Computed values

Compound; Space group; Theory; Bader partial charge averaged over Sc sites [e]; Bader partial charge averaged over P sites [e]
hexagonal ScP (scandium phosphide); P6_3/mmc, #194; r²SCAN; 1.71; -1.71